{"compound": "W2NiPt3", "space_group": "No. 59", "system": "(110) slab", "method": "PET-MAD", "non-dissociative H2O adsorption energy for structures optimised and evaluated with a machine-learning interatomic potential [eV]": -0.93}